Q: What does r2SCAN give for antimony-doped 4H-SiC (P6_3mc) with [Sb_Si] = 7.6×10²⁰ cm⁻³ (1.56% of that sublattice) (periodic array of neutral dopants, site beside 4 C (hexagonal), at the undoped r2SCAN lattice, site symmetry 3m) (remark: not checked against measurements; another form is close in energy, and other methods may prefer it)?
A: The mean nearest-neighbor distance of Sb is 2.064 Å, the shortest nearest-neighbor distance of Sb is 2.062 Å, the longest nearest-neighbor distance of Sb is 2.070 Å, the displacement of Sb from the lattice site is 0.00 Å, the mean nearest-neighbor distance of the replaced atom in the undoped host is 1.888 Å and the mean linear lattice strain if the cell were freed is 0.240 %.